DFT results

Al2 N3 Sc1 [P3m1, No. 156], under uniaxial strain of +3% in the [0001] direction, other dimensions fixed by PBE+D2 (remark: doubtful) -> mh* (harmonic average over directions) 1.018 mₑ
CdCS3 [R-3c] by DFT-PBEsol (remark: doubtful) -> mh* (harmonic average over directions) 0.882 mₑ